First-principles data

Na2PtH4 [P4/mmm] by r2SCAN => crystal density 4.64 g/cc, decomposition energy ΔEd (compound minus competing phases) -28 meV atom⁻¹, cohesive energy of the solid 2.90 eV per atom
hexagonal LaB₂ [#191] by r2SCAN => crystal density 6.42 g/cc, cohesive energy of the solid 5.70 eV per atom, density of states at the Fermi level 0.59 per eV per atom
rhombohedral LiNdS₂ [#166] by PBE => bulk elastic modulus 44 GPa
monoclinic SrCuMnAsO₆ [#5] by r2SCAN => magnetic moment per atom 0.00 μ_B/atom
monoclinic lithium tetrafluoroaurate [#12] by HSE06 => calculated direct band gap 4.27 eV
tetragonal yttrium monohydride [#123] by PBE => magnetic moment per atom 0.10 μ_B/atom
Cs2BaBr4 [I-42d] by a learned potential, at 300 K with vibrations, on a structure that the potential relaxed and DFT didn't => vibrationally corrected equilibrium volume at 300 K (machine learning interatomic potential) 39.04 Å^3/atom
orthorhombic HfGeTe₄ [#36] by vdW-DF-cx => formation energy from the elements -0.46 eV per atom
tetragonal CuGaF₆ [#102], element: Li by r2SCAN => average Li binding energy at interstitial sites 5.58 eV per atom, average open-circuit voltage (OCV) for Li insertion 5.58 V, relative volume change on filling with lithium 6.0 %, inserted Li per f.u. 1, E_hull of the Li-filled phase (that phase excluded from the hull) 8 meV atom⁻¹
tetragonal Na₃ScCl₆ [#131] by r2SCAN+rVV10 => volume 23.5 Å^3/atom
orthorhombic iron oxyfluoride [#61] by r2SCAN+U => maximum local moment m_max 3.83 μB, spontaneous magnetization 0.00 T, ferromagnetic stabilization energy relative to the lowest competing magnetic order -234 meV per magnetic atom; vs lab value: FeOF (tetragonal, P42/mnm): ordered moment 4.8 μB (for Fe, neutron diffraction)
triclinic GaV₃O₆ [#1] by r2SCAN+U+rVV10 => crystal density 5.29 g/cc, decomposition energy ΔEd (compound minus competing phases) 21 meV atom⁻¹